Calculated properties

GeCl4 adsorbed on fluorinated α-Al2O3(0001), with 15.3 bridging F per nm², coverage 0.73 per nm², intact | r2SCAN+rVV10 | deformation energy of the surface: 0.00 eV | deformation energy of the adsorbate: 0.00 eV | interaction energy of the deformed adsorbate and surface: -0.34 eV | nonlocal dispersion term of the adsorption energy: -0.27 eV | zero-point energy change on adsorption: 0.01 eV | highest harmonic wavenumber of the adsorbate: 450 cm-1
diffusion of the Rh self-interstitial along the coincidence interface of RhAl(110) with O-terminated α-quartz SiO2(0001), matched at 10:6 surface cells, rotated by 0°, SiO2 strained by 0.9% and -1.1% | DFT (PBEsol) (remark: the same calculation in r2SCAN missed its lab check; an idealized interface; metastable, as the host can rebuild around the defect; not relaxed in its magnetic state) | segregation energy from the same defect in bulk RhAl (negative if bound): -6.28 eV
amorphous In-Ga-Zn-O (In:Ga:Zn = 1:3:2), Ga atom (with a share of the trapped electrons; neighbours O at 1.87, 1.98 and 1.99 Å; nearest metal Ga at 2.53 Å; 1.4 Å from the defect) at an O vacancy (charge 0; the missing O was bonded to 3 Ga; nearest metals Ga at 1.4 Å, Ga at 1.6 Å, Ga at 3.3 Å, Zn at 3.3 Å and Zn at 3.3 Å) | r2SCAN meta-GGA (remark: not checked against measurements; a learned potential made the glass; with the core hole its sign may differ) | initial-state Ga 1s binding-energy shift (relative to its element's mean in the defect-free film): 0.13 eV | initial-state Ga 1s binding-energy shift (relative to the same atom without the defect): -0.20 eV
gas-phase DEA reaction HfHF2 + e⁻ → HfF2⁻ + H | CCSD(T)//ωB97X-D3(BJ) (remark: not checked against measurements) | thermochemical threshold energy at 0 K: 2.03 eV
bare GaN(10-10), etch step *NH2 + *NH → *N + NH3(g) (NH3 forming from NH2 and a neighbouring NH; once the site has reacted with 3 HF), 0.99 nm² cell | r2SCAN+rVV10 (remark: not checked against measurements; the initial surface may have a lower form) | activation barrier: 3.15 eV | reverse barrier (from the adsorbed products): 0.66 eV
SiMe3(OMe) adsorbed on bare NiAl(110), coverage 1.08 per nm², intact | r2SCAN+rVV10 (remark: this method missed its lab check) | adsorption energy (negative if bound): -0.73 eV
w-Al0.67Sc0.33N:Y with Y at 16.7% of cation sites, (0001) film at -2% biaxial strain, one quasi-random Al24Sc16Y8N48 cell | DFT (PBEsol) (remark: the same calculation in r2SCAN+rVV10 missed its lab check) | electromechanical coupling kt²: 20.9 %
O-transfer step from adsorbed CH3CO to the Ni(111) surface, CH3CO* → CH3C* + O* | optB88-vdW//rev-vdW-DF2 (remark: the same calculation in rev-vdW-DF2 missed its lab check) | activation barrier from the adsorbed reactant: 0.96 eV